We ran DFT-PBE on Ta3Nb2C5 (C2/m) (+2.4% biaxial strain in the (001) plane, other dimensions held) and found that its computed band gap is 0.00 eV. When Mo2Co (Fm-3m) (at 16 GPa) is calculated with AM05, the computed band gap is 0.00 eV. We ran DFT (LDA) on Zr2CO (Imma) and found that its computed band gap is 0.00 eV. As measured, HgTe (F-43m) has a band gap of 0.0 eV (300 K). When trigonal HgTe (mercury telluride) (P3$_{2}$21, #154) is calculated with DFT-PBE, the computed band gap is 0.66 eV. We ran DFT-PBE on rhombohedral ordered Sn$_{0.25}$Si$_{0.25}$Ge$_{0.5}$ (R3m, #160) (+1% biaxial strain in the (0001) plane) and found that its computed band gap is 0.00 eV. When Ge2SiC (P-6m2) (at 1 GPa) is calculated with GFN1-xTB (tight binding), the computed band gap is 0.00 eV. Experiment gives Hf0.5Ti0.5O2 (orthorhombic, Pbcn) an optical gap of 3.42 eV (film, annealed, indirect allowed transition, XPS Hf:Ti 0.38:0.62, optical absorption). We ran hybrid DFT (HSE06) on tetragonal ordered Hf$_{0.5}$Ti$_{0.5}$O$_{2}$ (P$\bar{4}$m2, #115) and found that its computed band gap is 3.85 eV. We ran HSE03 on nitratine (sodium nitrate) (R$\bar{3}$c, #167) and found that its computed band gap is 4.69 eV.